Formula	Space group	System	Theory	Remark	Result
(10-10) α-copper gallium oxide surface	-	t_film = 6.9 Å	LDA	doubtful: it includes the strain energy of another functional's geometry	γ_surf 1.97 J m-2
Mg4ZnCd5Se8Te2	Cm	-	PBEsol	-	calculated density 4.761 g/cm^3; average nearest-neighbour interatomic distance 2.589 Å; a-axis lattice constant 35.25 Å; lattice parameter b 4.297 Å; unit-cell parameter c 7.440 Å; cell angle beta (conventional cell) 94.04 deg
Ca6RuO8	I4/mmm	neutral Ru-on-Ca antisite, 30-atom cell, from the pure elements	MACE-MPA-0 (machine-learned potential)	-	formation enthalpy 6.10 eV
PtPdS4	P2_1/c	neutral S vacancy (next to 2 Pt and 1 S), pure-element reservoirs, 24-atom supercell	SCAN+rVV10	doubtful: it includes the strain energy of another functional's geometry	formation enthalpy 3.29 eV
(100) CuZn8 surface	I4/mmm	t_film = 8.0 Å	HSE12s	doubtful	D(E) averaged from about 0.2 eV below to about 0.2 eV above E_F 0.330 states/eV per atom
CsZn4As3	P4/mmm	-	OFR2	-	computed highest occupied to lowest unoccupied eigenvalue gap 0.000 eV
LiHg2AlSe4	I-4	neutral Hg on the Li site, pure-element reservoirs, 40-atom supercell	LDA	doubtful: it includes the strain energy of another functional's geometry	formation enthalpy 2.32 eV
NbV2W9	Immm	-	SOGGA11	-	heat of formation -0.08 eV per atom
Rh3Sn	Pm-3m	(111) surface, 6.8 Å film	WC	doubtful: it includes the strain energy of another functional's geometry	γ_surf 1.54 J m-2
WMoIr3Co3	P-6m2	Pd substituting for Co, 1 in 9	r2SCAN	-	ΔE_sub -0.03 eV
Ca2MgZn3	P6_3/mmc	Mg-site Cd, 1 of 6 replaced	PET-MAD-S 1.6 (machine-learned potential)	-	ΔE_sub -0.40 eV
GaSF	R3m	sheet, 3 layers	LDA	doubtful	workfunction 3.41 eV